compound  space group  functional  result
monoclinic K$_2$AsSe$_3$  C2/m, monoclinic  r2SCAN+rVV10  V/N 33.6 A^3/atom
orthorhombic ThFe$_{10}$Ge$_2$  Immm, orthorhombic  DFT (r2SCAN)  calculated band gap E$_g$ 0.00 eV